Simulation summary

Task: estimate the r²SCAN result for tetragonal Ag₂AuSn in I4̄m2, tetragonal.
Answer: G 19.4 GPa, tensile modulus 54.3 GPa, Poisson's ratio 0.40, mass density 11.6 g/cc, B 92.0 GPa and universal anisotropic index 2.5

Q: What does r2SCAN+U give for triclinic MnAm(SeO₃)₂Cl in P1̄, triclinic?
A: The avg. Bader vol. (Mn) is 11.0 Å3, the avg. Bader vol. (Am) is 17.4 Å3, the avg. Bader vol. (Se) is 17.1 Å3, the avg. Bader vol. (Cl) is 29.6 Å3 and the avg. Bader vol. (O) is 14.3 Å3.

Task: estimate the r2SCAN+U result for monoclinic CuMn₂O₅ in C2/c, monoclinic.
Answer: E_above_hull 82 meV per atom and mass density 5.44 g/cc

Task: estimate the r2SCAN+rVV10 result for cubic thallium vanadium sulfide (Tl₃VS₄) in I4̄3m, cubic.
Answer: mean Bader effective charge QB of Tl 0.62 e, mean Bader effective charge QB of V 1.59 e and mean Bader effective charge QB of S -0.86 e